| crystal | system | functional | remark | result |
|---|---|---|---|---|
| aqueous cleavage of the Si-As bond of Si(OH)3-AsH2 (a cluster model of arsenic-doped silicon) by OH⁻ | 3 added explicit waters, c(etchant) = 1 mol/L, along the associative path | LC-ωPBE-D3(BJ)/SMD//B3LYP-D4 | this method missed its lab check | effective activation Gibbs energy at 25 °C (maximum rise above the lowest preceding minimum, reactants included) 57.4 kJ mol⁻¹; log10 of the reaction rate per bond in 1/s from the Eyring equation at 25 °C with 1 M etchant 2.7 |
| Si–O bond breaking by OH⁻(aq) in the SiF3-OB(OH)2 cluster model of borosilicate glass | 3 extra explicit H2O, [etchant] = 1 M, associative alternative to the lowest pathway found | PBE0-D3(BJ)/SMD//B3LYP-D4 | this method missed its lab check | effective activation Gibbs energy at 25 °C (maximum rise above the lowest preceding minimum, reactants included) 60.8 kJ mol⁻¹ |
| rupture of the Si–N linkage of Si(NH2)2F–NHSiH3 (a molecular model of silicon nitride) on reaction with the F⁻ ion in water | 4 added explicit waters, c(etchant) = 1 mol/L, along the associative path | ωB97M-V/SMD//B3LYP-D4 | this method missed its lab check; probably overstates the barrier, as another protonated group would leave first; ωB97M-V's Si-N barriers are far below those from measured etch rates | effective activation Gibbs energy at 25 °C (maximum rise above the lowest preceding minimum, reactants included) 76.8 kJ mol⁻¹; log10 of the reaction rate per bond in 1/s from the Eyring equation at 25 °C with 1 M etchant -0.7 |
| Ge–O bond cleavage in GeF3-OSiH3 (a cluster model of SiGe oxide) by HCl in aqueous solution | explicit solvation by 3 extra waters, 1 molar etchant in preassociated form, associative channel, distinct from the lowest channel identified | LC-ωPBE-D3(BJ)/SMD//B3LYP-D4 | this method missed its lab check; rough, as a constrained structure stands in for a saddle | effective activation Gibbs energy at 25 °C (maximum rise above the lowest preceding minimum, reactants included) 37.1 kJ mol⁻¹ |
| oxidative attack of HO2⁻ on the Si–Si bond of the SiHF2–SiH3 cluster model of Si in water | extra explicit H2O: 3, etchant: 1 mol/L, reaction type: multistep oxidation | ωB97M-V/SMD//B3LYP-D4 | this method missed its lab check; another path, with a much lower barrier, may be taken instead | effective activation Gibbs energy at 25 °C (maximum rise above the lowest preceding minimum, reactants included) 36.3 kJ mol⁻¹; log10 of the reaction rate per bond in 1/s from the Eyring equation at 25 °C with 1 M etchant 6.4 |
| hydrolytic scission, facilitated by aqueous H3PO4, of the silicon–nitrogen bond in SiH(NH2)2-NHSiH3 (a cluster representing hydrogen-rich nitride or polysilazane) | 3 extra explicit H2O, [etchant] = 1 M, associative alternative to the lowest pathway found | r²SCAN-D4/SMD//B3LYP-D4 | this method missed its lab check; rough, as a constrained structure stands in for a saddle; ωB97M-V's Si-N barriers are far below those from measured etch rates | effective activation Gibbs energy at 25 °C (maximum rise above the lowest preceding minimum, reactants included) 39.5 kJ mol⁻¹ |
| HF-assisted hydrolysis of the Si–Si bond in the silicon cluster model Si(OH)3-SiH3 in aqueous solution | 3 added explicit waters, c(etchant) = 1 mol/L, along the associative path | ωB97M-V/SMD//B3LYP-D4 | this method missed its lab check | effective activation Gibbs energy at 25 °C (maximum rise above the lowest preceding minimum, reactants included) 105.4 kJ mol⁻¹; log10 of the reaction rate per bond in 1/s from the Eyring equation at 25 °C with 1 M etchant -5.7; log_10 of the per-bond second-order Eyring rate constant (M⁻¹ s⁻¹) at 25 °C in the dilute limit -5.7 |
| Y silicate Y-O scission by HF2⁻ (Y(OH)2(H2O)-OSi(OH)3 cluster, aqueous phase) | +3 explicit H₂O, c(etchant) = 1 mol/L, metal first coordinates the entering group, alternative to the most favorable path found | ωB97M-V/C-PCM//B3LYP-D4 | this method missed its lab check; the metal has fewer neighbors than in many solids, so may react far more easily than its film; the metal may hold too few waters; ωB97M-V's barriers on metals are below measured ones; forms with a further bridge, which can be much lower, were left out | effective activation Gibbs energy at 25 °C (maximum rise above the lowest preceding minimum, reactants included) 62.8 kJ mol⁻¹ |
| aqueous cleavage of the Si-O bond of SiF3-OB(OH)3⁻ (a cluster model of borosilicate glass) by F⁻ | 3 extra explicit H2O, [etchant] = 1 M, associative alternative to the lowest pathway found | LC-ωPBE-D3(BJ)/SMD//B3LYP-D4 | this method missed its lab check; continuum solvation is poor at so high a charge | effective activation Gibbs energy at 25 °C (maximum rise above the lowest preceding minimum, reactants included) 51.3 kJ mol⁻¹ |
| aqueous Si-C bond breaking with water as the reactant (SiF3-CH(SiH3)2 cluster for SiC or SiCO) | associative mechanism in pure water, 3 extra explicit H2O, alternative to the lowest-energy path found | ωB97M-V/C-PCM//B3LYP-D4 | this method missed its lab check | effective activation Gibbs energy at 25 °C (maximum rise above the lowest preceding minimum, reactants included) 163.7 kJ mol⁻¹ |
| aqueous-phase Zn–O bond scission by HF in the Zn(OH)(H2O)2–OIn(OH)2(H2O) cluster model of In-, Ga-, Zn- or Sn-based oxides (IGZO, ITO, etc.) | 3 extra explicit H2O, [etchant] = 1 M, incoming ligand coordinates to the metal first | ωB97M-V/SMD//B3LYP-D4 | this method missed its lab check; the metal has fewer neighbors than in many solids, so may react far more easily than its film; the metal may hold too few waters; ωB97M-V's barriers on metals are below measured ones; forms with a further bridge, which can be much lower, were left out | effective activation Gibbs energy at 25 °C (maximum rise above the lowest preceding minimum, reactants included) 35.6 kJ mol⁻¹; log10 of the reaction rate per bond in 1/s from the Eyring equation at 25 °C with 1 M etchant 6.6 |
| aqueous In-P scission with HCl as the etching species (InCl2(H2O)-PH2 cluster for InP) | 3 additional explicit water molecules, 1 M preassociated etchant, incoming ligand binds to the metal first | ωB97M-V/C-PCM//B3LYP-D4 | this method missed its lab check; the metal has fewer neighbors than in many solids, so may react far more easily than its film; the metal may hold too few waters; ωB97M-V's barriers on metals are below measured ones | effective activation Gibbs energy at 25 °C (maximum rise above the lowest preceding minimum, reactants included) 45.3 kJ mol⁻¹; per-bond log10 TST rate (rate in s⁻¹) for 1 M preassociated etchant at T = 25 °C 4.9 |
| aqueous-phase Si–Br scission of SiH3-Br by HF | 1 M etchant, 3 more waters treated explicitly, direct channel with no intermediate adduct, distinct from the lowest-lying path found | r²SCAN-D4/SMD//B3LYP-D4 | this method missed its lab check | effective activation Gibbs energy at 25 °C (maximum rise above the lowest preceding minimum, reactants included) 28.2 kJ mol⁻¹ |
| aqueous cleavage of the Si-O bond of Si(C3H7)(OH)2-OSiH3 (a cluster model of a low-k film or a silane's monolayer) by HF2⁻ | 3 added explicit waters, c(etchant) = 1 mol/L, along the associative path | LC-ωPBE-D3(BJ)/SMD//B3LYP-D4 | this method missed its lab check; a lower path may exist | effective activation Gibbs energy at 25 °C (maximum rise above the lowest preceding minimum, reactants included) 71.4 kJ mol⁻¹; log10 of the reaction rate per bond in 1/s from the Eyring equation at 25 °C with 1 M etchant 0.3 |
| the aqueous cleavage of the Si-N bond of SiF3-NHSiH3 (a cluster model of silicon nitride) by HF with H3O⁺ | 3 further explicit waters, etchant at 1 mol/L, its parts already together, associative path | LC-ωPBE-D3(BJ)/SMD//B3LYP-D4 | this method missed its lab check; rough, as its top isn't a saddle; ωB97M-V's Si-N barriers are far below those from measured etch rates | Gibbs free energy of activation ΔG‡ at 25 °C for the greatest climb from the reactants or any previously reached minimum (whether or not on the path) 64.4 kJ mol⁻¹; per-bond log10 TST rate (rate in s⁻¹) for 1 M preassociated etchant at T = 25 °C 1.5 |
| attack of aqueous HF, accompanied by HCl, that breaks the Si–Si bond of the Si cluster model Si(SiH3)(OH)2-SiH3 | 3 extra explicit H2O, [preassociated etchant] = 1 M, associative mechanism | LC-ωPBE-D3(BJ)/SMD//B3LYP-D4 | this method missed its lab check | effective activation Gibbs energy at 25 °C (maximum rise above the lowest preceding minimum, reactants included) 107.9 kJ mol⁻¹; per-bond log10 TST rate (rate in s⁻¹) for 1 M preassociated etchant at T = 25 °C -6.1 |
| the aqueous cleavage of the Si-O bond of SiF3-OSi(OSiH3)3 (a cluster model of SiO2) by F⁻ | 3 further explicit waters, etchant at 1 mol/L, a second alternative to the lowest path found, associative path | ωB97M-V/SMD//B3LYP-D4 | this method missed its lab check; rough, as a constrained structure stands in for a saddle | effective activation Gibbs energy at 25 °C (maximum rise above the lowest preceding minimum, reactants included) 43.3 kJ mol⁻¹ |
| aqueous cleavage of the Si-O bond of Si(OSiH3)F2-OSiH3 (a cluster model of SiO2) by water (helped by NH4⁺) | 3 added explicit waters, c(etchant) = 1 mol/L, along the associative path | ωB97M-V/SMD//B3LYP-D4 | this method missed its lab check | effective activation Gibbs energy at 25 °C (maximum rise above the lowest preceding minimum, reactants included) 55.0 kJ mol⁻¹; log10 of the reaction rate per bond in 1/s from the Eyring equation at 25 °C with 1 M etchant 3.2; log_10 of the per-bond second-order Eyring rate constant (M⁻¹ s⁻¹) at 25 °C in the dilute limit 3.2 |
| Si-Sn bond-breaking step in wet etching of SiGeSn (modeled by the SiF3-SnH3 cluster) by liquid water | neat H₂O, associative path, 3 added explicit H₂O | ωB97M-V/SMD//B3LYP-D4 | this method missed its lab check | effective activation Gibbs energy at 25 °C (maximum rise above the lowest preceding minimum, reactants included) 55.2 kJ mol⁻¹; log10 k (Eyring, per bond, k in s⁻¹, 25 °C, pure water) 3.1 |
| Si–O scission in SiO2 by NH2OH(aq) (attacking atom: O, cluster model: Si(OSiH3)(OH)2-OSiH3) | 3 added explicit waters, c(etchant) = 1 mol/L, along the associative path | ωB97M-V/SMD//B3LYP-D4 | this method missed its lab check | effective activation Gibbs energy at 25 °C (maximum rise above the lowest preceding minimum, reactants included) 92.6 kJ mol⁻¹; log10 of the reaction rate per bond in 1/s from the Eyring equation at 25 °C with 1 M etchant -3.4; log_10 of the per-bond second-order Eyring rate constant (M⁻¹ s⁻¹) at 25 °C in the dilute limit -3.4 |
| wet-etch step in which aqueous F⁻ breaks the Si-O bond of the SiO2 cluster model Si(OSiH3)F2-OSiH3 | 3 added explicit waters, c(etchant) = 1 mol/L, along the associative path | PBE0-D3(BJ)/SMD//B3LYP-D4 | this method missed its lab check | effective activation Gibbs energy at 25 °C (maximum rise above the lowest preceding minimum, reactants included) 53.1 kJ mol⁻¹; log10 of the reaction rate per bond in 1/s from the Eyring equation at 25 °C with 1 M etchant 3.5 |
| Ti–O scission in TiO2 by NH2OH(aq) (attacking atom: O, cluster model: Ti(OH)3-OTi(OH)3) | 3 extra explicit H2O, [etchant] = 1 M, direct route, no adduct | ωB97M-V/SMD//B3LYP-D4 | this method missed its lab check; rough, as its top isn't a saddle; a lower path may exist; the metal has fewer neighbors than in many solids, so may react far more easily than its film; the metal may hold too few waters; ωB97M-V's barriers on metals are below measured ones; forms with a further bridge, which can be much lower, were left out | Gibbs free energy of activation ΔG‡ at 25 °C for the greatest climb from the reactants or any previously reached minimum (whether or not on the path) 41.9 kJ mol⁻¹; log10 of the reaction rate per bond in 1/s from the Eyring equation at 25 °C with 1 M etchant 5.5 |
| OH⁻-mediated Ga–N bond scission in the GaN model cluster GaCl2(H2O)-NH2 in water | hydrolytic pathway, 1 M etchant, 3 added explicit waters | PBE0-D3(BJ)/SMD//B3LYP-D4 | this method missed its lab check; the metal has fewer neighbors than in many solids, so may react far more easily than its film; the metal may hold too few waters; ωB97M-V's barriers on metals are below measured ones | effective activation Gibbs energy at 25 °C (maximum rise above the lowest preceding minimum, reactants included) 25.3 kJ mol⁻¹; log10 of the reaction rate per bond in 1/s from the Eyring equation at 25 °C with 1 M etchant 8.4 |
| cleavage of the Si–C bond in Si(OH)3-CH3, a molecular model of low-k organosilicate glass, by the NH2O⁻ ion in water | 3 added explicit waters, c(etchant) = 1 mol/L, along the associative path | DLPNO-CCSD(T)/CBS//B3LYP-D4 plus ωB97M-V/SMD solvation | this method missed its lab check; B3LYP-D4 and ωB97M-V disagree, so the saddle may be misplaced | effective activation Gibbs energy at 25 °C (maximum rise above the lowest preceding minimum, reactants included) 138.9 kJ mol⁻¹; log10 of the reaction rate per bond in 1/s from the Eyring equation at 25 °C with 1 M etchant -11.5 |
| rupture of the Si–N linkage upon NH2O⁻ attack on Si(OH)3–NH2 (a molecular model of silicon nitride) in aqueous media | 3 added explicit waters, c(etchant) = 1 mol/L, along the associative path | PBE0-D3(BJ)/SMD//B3LYP-D4 | this method missed its lab check; ωB97M-V's Si-N barriers are far below those from measured etch rates | effective activation Gibbs energy at 25 °C (maximum rise above the lowest preceding minimum, reactants included) 43.4 kJ mol⁻¹; log10 of the reaction rate per bond in 1/s from the Eyring equation at 25 °C with 1 M etchant 5.2 |
| HF2⁻-mediated Ge–Si bond scission in the SiGe model cluster GeH2(OH)-SiH3 in water | 3 extra explicit H2O, [etchant] = 1 M, associative alternative to the lowest pathway found | DLPNO-CCSD(T)/CBS//B3LYP-D4 plus ωB97M-V/SMD solvation | this method missed its lab check; ωB97M-V's barriers for Ge and SiGe are far above those from measured etch rates | effective activation Gibbs energy at 25 °C (maximum rise above the lowest preceding minimum, reactants included) 160.0 kJ mol⁻¹ |
| aqueous cleavage of the Si-O bond of Si(CH2NH2)(OH)2-OSiH3 (a cluster model of a low-k film or a silane's monolayer) by F⁻ | 3 added explicit waters, c(etchant) = 1 mol/L, along the associative path | PBE0-D3(BJ)/SMD//B3LYP-D4 | this method missed its lab check | effective activation Gibbs energy at 25 °C (maximum rise above the lowest preceding minimum, reactants included) 50.4 kJ mol⁻¹; log10 of the reaction rate per bond in 1/s from the Eyring equation at 25 °C with 1 M etchant 4.0 |
| GeH2F-GeH3 + HO2⁻ reaction (aqueous Ge-Ge oxidation, cluster model of Ge) | extra explicit H2O: 3, etchant: 1 mol/L, reaction type: multistep oxidation | ωB97M-V/SMD//B3LYP-D4 | this method missed its lab check; probably too high, as this functional overestimates saddles with a long O-O bond; ωB97M-V's barriers for Ge and SiGe are far above those from measured etch rates | effective activation Gibbs energy at 25 °C (maximum rise above the lowest preceding minimum, reactants included) 92.1 kJ mol⁻¹; log10 of the reaction rate per bond in 1/s from the Eyring equation at 25 °C with 1 M etchant -3.3; log_10 of the per-bond second-order Eyring rate constant (M⁻¹ s⁻¹) at 25 °C in the dilute limit -1.0 |
| Si-Si bond cleavage in SiH2(SiH3)-SiH3 (a cluster model of silicon) by HF in aqueous solution | 3 extra explicit H2O, [etchant] = 1 M, direct route, no adduct | LC-ωPBE-D3(BJ)/SMD//B3LYP-D4 | this method missed its lab check | effective activation Gibbs energy at 25 °C (maximum rise above the lowest preceding minimum, reactants included) 116.0 kJ mol⁻¹; log10 of the reaction rate per bond in 1/s from the Eyring equation at 25 °C with 1 M etchant -7.5 |
| the aqueous cleavage of the Si-Br bond of Si(SiH3)3-Br (a cluster model of silicon after a halogen's etch) by H3PO4 | 3 further explicit waters, etchant at 1 mol/L, associative path | LC-ωPBE-D3(BJ)/SMD//B3LYP-D4 | this method missed its lab check; rough, as its top isn't a saddle | effective activation Gibbs energy at 25 °C (maximum rise above the lowest preceding minimum, reactants included) 53.5 kJ mol⁻¹; log10 of the reaction rate per bond in 1/s from the Eyring equation at 25 °C with 1 M etchant 3.4 |
| aqueous Si-C bond breaking with water as the reactant (Si(OH)3-CH2SiH3 cluster for SiC or SiCO) | neat H₂O, associative path, 3 added explicit H₂O | DLPNO-CCSD(T)/CBS//B3LYP-D4 plus ωB97M-V/SMD solvation | this method missed its lab check | effective activation Gibbs energy at 25 °C (maximum rise above the lowest preceding minimum, reactants included) 194.1 kJ mol⁻¹; log10 k (Eyring, per bond, k in s⁻¹, 25 °C, pure water) -21.2 |
| the aqueous oxidation of the Si-Ge bond of Si(GeH3)(OH)2-GeH3 (a cluster model of SiGe) by Cl2 | 3 further explicit waters, etchant at 1 mol/L, one-step oxidation | ωB97M-V/C-PCM//B3LYP-D4 | this method missed its lab check; ωB97M-V's barriers for Ge and SiGe are far above those from measured etch rates | effective activation Gibbs energy at 25 °C (maximum rise above the lowest preceding minimum, reactants included) 85.6 kJ mol⁻¹; log10 of the reaction rate per bond in 1/s from the Eyring equation at 25 °C with 1 M etchant -2.2 |